Computed values

DFT (LDA) predicts that the (100) surface of Zr₄NiCu (I422) (6.5-Å-thick slab) has a workfunction of 3.5 eV.